DFT results

triclinic Pd8SnAs2 in P-1, triclinic by PET-MAD-S 1.6 (machine-learned potential) => volume 15.9 Å³ per atom
monoclinic Pb3S2Se (010) in C2/c, monoclinic, 12.7 Å slab by GAM => theoretical smallest direct gap 1.209 eV
tetragonal Pt8Cu in I4/mmm, tetragonal, Ni substitutional on Pt (next to 2 Cu and 10 Pt), 4.17% Ni-doped by PBEsol => lattice constant a 8.202 Å, lattice constant c 3.885 Å, mean distance from the doped site to its 12 nearest neighbours 2.699 Å, change in volume per atom -0.994 %
Ta3AlC2 MAX phase, Pt substitutional on Al, 1 out of 8 by r2SCAN => density of states within about 0.4 eV of the Fermi level 0.323 states/eV per atom
monoclinic TiC2O6 in P2_1/c, monoclinic, Bi substitutional on Ti, 1 out of 4 by vdW-DF-cx => net spin moment of the cell 1 μB, largest spin moment on one atom 0.129 μB
tetragonal Hf2NbAg in P4/mmm, tetragonal, neutral Hf-on-Nb antisite, 32-atom host supercell, chemical potentials taken from the elemental phases by PBEsol => defect formation energy 0.31 eV
triclinic Ge15C in P1, triclinic, neutral Ge vacancy defect (site 2 of 15), 32-atom simulation cell by PBEsol => density of states within about 0.4 eV of the Fermi level 0.212 states/eV per atom
monoclinic Zr4Pt2NiPd in Pm, monoclinic by HSE06 => density of states within about 0.4 eV of the Fermi level 0.563 states/eV per atom, energy of mixing from Zr2PtPd and Zr2PtNi in the Pmn21 structure 1.537 meV/atom